Calculated properties

When tetragonal nickel antimonate (NiSb2O6) (P42/mnm, tetragonal) is calculated with HSE06, the magnetic moment is 0.0 Bohr magnetons per atom.
When HfFeSi (P-62m) is calculated with r2SCAN, the magnetic moment is 0.0 Bohr magnetons per atom.
We ran r2SCAN on orthorhombic In2PtPd (Cmcm, orthorhombic) and found that its magnetic moment is 0.0 Bohr magnetons per atom.
When hexagonal ZnIrBa (P63/mmc, hexagonal) is calculated with r2SCAN, the magnetic moment is 0.0 Bohr magnetons per atom.
When Li2ZnSe2 (P-4m2) is calculated with r2SCAN+rVV10, the magnetic moment is 0.0 Bohr magnetons per atom.
When RuMo2Te4 (P-1) is calculated with r2SCAN+rVV10, the magnetic moment is 0.0 Bohr magnetons per atom.
When hexagonal BeBCN3 (P63/m, hexagonal) is calculated with HSE06, the magnetic moment is 0.0 Bohr magnetons per atom.
When rhombohedral Bi2Se3O12 (R-3, rhombohedral) is calculated with r2SCAN, the magnetic moment is 0.0 Bohr magnetons per atom.
When monoclinic RhGa14SiN16 (Cm, monoclinic) is calculated with r2SCAN, the magnetic moment is 0.0 Bohr magnetons per atom.
We ran HSE06 on BSe (C2/m) and found that its magnetic moment is 0.0 Bohr magnetons per atom.
We ran r2SCAN+rVV10 on monoclinic YSb3Se6 (P21/m, monoclinic) and found that its magnetic moment is 0.0 Bohr magnetons per atom.
When monoclinic Zn11Ni8MgGe4 (Cm, monoclinic) is calculated with r2SCAN+rVV10, the magnetic moment is 0.0 Bohr magnetons per atom.
When orthorhombic Zr2In2CdS8 (Imm2, orthorhombic) is calculated with r2SCAN, the magnetic moment is 0.0 Bohr magnetons per atom.
We ran r2SCAN on triclinic V11HfO18 (P1, triclinic) (remark: the magnetic order is undecided) and found that its magnetic moment is 0.1 Bohr magnetons per atom.
We ran HSE06+D3 on tetragonal Zn4PoTe2Se (I-4, tetragonal) and found that its magnetic moment is 0.0 Bohr magnetons per atom.
We ran HSE06+D3 on orthorhombic tin selenide (SnSe) (Cmc21, orthorhombic) and found that its magnetic moment is 0.0 Bohr magnetons per atom.
We ran r2SCAN on tetragonal PdZrP2 (P4/nmm, tetragonal) and found that its magnetic moment is 0.0 Bohr magnetons per atom.
When tetragonal Mg2SbCl (I-42d, tetragonal) is calculated with r2SCAN+rVV10, the magnetic moment is 0.0 Bohr magnetons per atom.
We ran r2SCAN on orthorhombic AmZnCsSe2S (Cmcm, orthorhombic) (remark: the magnetic order is undecided) and found that its magnetic moment is 1.0 Bohr magnetons per atom.
When rhombohedral SnNaN (R3m, rhombohedral) is calculated with r2SCAN+rVV10, the magnetic moment is 0.0 Bohr magnetons per atom.
We ran r2SCAN on monoclinic Co7GeSi17 (P21/m, monoclinic) and found that its magnetic moment is 0.0 Bohr magnetons per atom.
We ran r2SCAN on tetragonal ReInO5 (I-4, tetragonal) and found that its magnetic moment is 0.0 Bohr magnetons per atom.
When orthorhombic HfRaN2 (Pna21, orthorhombic) is calculated with r2SCANh, the magnetic moment is 0.0 Bohr magnetons per atom.
When monoclinic Ni8TiZr7BAs7 (Cm, monoclinic) is calculated with r2SCAN, the magnetic moment is 0.0 Bohr magnetons per atom.